First-principles data

According to r2SCAN+rVV10, cubic GeTe (Fm-3m) has a volumetric mass density of 6.33 g/cc, an energy relative to competing phases of 49 meV atom⁻¹ and a cohesive energy (E_coh) of 3.30 eV/atom. In experiments on it, the density is 6.19 g/cm³ (β, cubic). In experiments on GeTe (R3m), the cohesive energy is 589 kJ/mol (heats of formation). According to r2SCAN, Al2Li2Mg3Se5Te2 (#164) has a volumetric mass density of 3.89 g/cc, an energy relative to competing phases of 86 meV atom⁻¹ and a cohesive energy (E_coh) of 3.48 eV/atom. At the r2SCAN level, GaLa2Se (#63) shows a volumetric mass density of 6.16 g/cc, an energy relative to competing phases of 30 meV atom⁻¹, a cohesive energy (E_coh) of 4.77 eV/atom and a DOS(EF) of 0.56 per eV per atom. At the r2SCAN level, Al16Pd7Sc6 (#225) shows a volumetric mass density of 5.03 g/cc, an energy relative to competing phases of 6 meV atom⁻¹, a cohesive energy (E_coh) of 4.57 eV/atom and a DOS(EF) of 0.49 per eV per atom. At the r2SCAN+rVV10 level, CuAlS2 (copper aluminium disulphide) (#115) shows a volumetric mass density of 3.54 g/cc, an energy relative to competing phases of 12 meV atom⁻¹ and a cohesive energy (E_coh) of 4.46 eV/atom. As measured, CuAlS2 (chalcopyrite, I-42d) has a density of 3.47 g/cm³. According to r2SCAN, Co10ThY (#65) (spin polarisation off) has a volumetric mass density of 9.64 g/cc, a cohesive energy (E_coh) of 4.55 eV/atom and a DOS(EF) of 1.695 per eV per atom. At the optB86b-vdW level, I4La4SSe (#166) shows a volumetric mass density of 5.66 g/cc, an energy relative to competing phases of 2 meV atom⁻¹ and a DOS(EF) of 0.36 per eV per atom. At the r2SCAN+rVV10 level, Cu2RbSe4Ta (#40) shows a volumetric mass density of 5.65 g/cc, an energy relative to competing phases of -11 meV atom⁻¹ and a cohesive energy (E_coh) of 4.37 eV/atom. At the r2SCAN level, BGe3Ta5 (#193) shows a volumetric mass density of 13.81 g/cc, an energy relative to competing phases of 12 meV atom⁻¹, a cohesive energy (E_coh) of 6.90 eV/atom and a DOS(EF) of 0.43 per eV per atom. According to r2SCAN, CaFNaO4SiSr (#69) has a volumetric mass density of 3.95 g/cc, an energy relative to competing phases of 0 meV atom⁻¹ and a cohesive energy (E_coh) of 5.65 eV/atom. According to r2SCAN, Re3TcC2 (Pmn21) has a volumetric mass density of 16.45 g/cc, an energy relative to competing phases of -4 meV atom⁻¹, a cohesive energy (E_coh) of 7.44 eV/atom and a DOS(EF) of 0.25 per eV per atom. At the HSEsol level, La2PN (R-3m) shows a volumetric mass density of 6.05 g/cc and an energy relative to competing phases of 133 meV atom⁻¹. At the r2SCAN level, Mg26S27Zn (#216) shows a volumetric mass density of 2.13 g/cc, an energy relative to competing phases of 32 meV atom⁻¹ and a cohesive energy (E_coh) of 3.95 eV/atom. At the r2SCAN+D4 level, Ge2AsTe3Cl (R-3m) shows a volumetric mass density of 5.56 g/cc and an energy relative to competing phases of 81 meV atom⁻¹. According to r2SCAN+D4, BiO2Y2 (#139) has a volumetric mass density of 6.96 g/cc, an energy relative to competing phases of -65 meV atom⁻¹ and a DOS(EF) of 0.12 per eV per atom. At the r2SCAN level, TcV2 (#65) shows a volumetric mass density of 8.24 g/cc, an energy relative to competing phases of 31 meV atom⁻¹, a cohesive energy (E_coh) of 5.56 eV/atom and a DOS(EF) of 0.59 per eV per atom. According to r2SCAN, Cu8Sn (#139) has a volumetric mass density of 9.19 g/cc, an energy relative to competing phases of 39 meV atom⁻¹, a cohesive energy (E_coh) of 3.79 eV/atom and a DOS(EF) of 0.29 per eV per atom. At the r2SCAN level, CaYO2 (P4/nmm) shows a volumetric mass density of 4.87 g/cc, an energy relative to competing phases of 106 meV atom⁻¹, a cohesive energy (E_coh) of 6.09 eV/atom and a DOS(EF) of 0.16 per eV per atom. According to r2SCAN, N31OY32 (#221) (spin polarisation off) has a volumetric mass density of 5.84 g/cc, a cohesive energy (E_coh) of 6.44 eV/atom and a DOS(EF) of 0.059 per eV per atom. At the r2SCAN level, Li13N12Zn11 (#25) shows a volumetric mass density of 4.73 g/cc, an energy relative to competing phases of 15 meV atom⁻¹, a cohesive energy (E_coh) of 3.00 eV/atom and a DOS(EF) of 0.17 per eV per atom. According to r2SCAN, YAH (yttrium monoaluminate) has a volumetric mass density of 4.63 g/cc, an energy relative to competing phases of 113 meV atom⁻¹ and a cohesive energy (E_coh) of 6.77 eV/atom. In the lab, YAlO3 (perovskite, Pnma) shows a density of 5.37 g/cm³ (single crystal). At the r2SCAN level, Ag11As3GaGdSe16 (#8) shows a volumetric mass density of 5.84 g/cc, an energy relative to competing phases of 59 meV atom⁻¹ and a cohesive energy (E_coh) of 3.02 eV/atom. According to r2SCAN, GeO4Ti (#13) has a volumetric mass density of 5.27 g/cc, an energy relative to competing phases of 30 meV atom⁻¹ and a cohesive energy (E_coh) of 5.86 eV/atom. According to r2SCAN, Co3Pt5 (#65) has a volumetric mass density of 17.07 g/cc, an energy relative to competing phases of 18 meV atom⁻¹, a cohesive energy (E_coh) of 5.46 eV/atom and a DOS(EF) of 0.62 per eV per atom. At the r2SCAN level, Ag3NbO4 (#15) shows a volumetric mass density of 7.19 g/cc and a cohesive energy (E_coh) of 4.63 eV/atom. According to r2SCAN+rVV10, PbS4Tl2Zr (#15) has a volumetric mass density of 6.82 g/cc, an energy relative to competing phases of -10 meV atom⁻¹ and a cohesive energy (E_coh) of 4.31 eV/atom. According to r2SCAN, O16Ti5Tl12 (#217) has a volumetric mass density of 7.13 g/cc, an energy relative to competing phases of 89 meV atom⁻¹ and a cohesive energy (E_coh) of 4.70 eV/atom. At the r2SCAN level, BaCs2O4Si (#14) shows a volumetric mass density of 5.02 g/cc, an energy relative to competing phases of -1 meV atom⁻¹ and a cohesive energy (E_coh) of 5.06 eV/atom. At the r2SCAN level, monoclinic nickel diphosphide (spin polarisation off) shows a volumetric mass density of 4.54 g/cc and a cohesive energy (E_coh) of 4.22 eV/atom. In experiments on NiP2 (C2/c), the density is 4.576 g/cm³ (x-ray). According to r2SCAN, Mo5As4 (I4/m) has a volumetric mass density of 8.49 g/cc, an energy relative to competing phases of -74 meV atom⁻¹, a cohesive energy (E_coh) of 4.71 eV/atom and a DOS(EF) of 0.41 per eV per atom. At the r2SCAN+U level, CuF4H10Ni12O16 (#12) shows a volumetric mass density of 4.99 g/cc, an energy relative to competing phases of 36 meV atom⁻¹ and a DOS(EF) of 0.08 per eV per atom. At the r2SCAN level, La2Cm4O11 (#14) shows a volumetric mass density of 9.52 g/cc, an energy relative to competing phases of 0 meV atom⁻¹, a cohesive energy (E_coh) of 6.42 eV/atom and a DOS(EF) of 0.32 per eV per atom.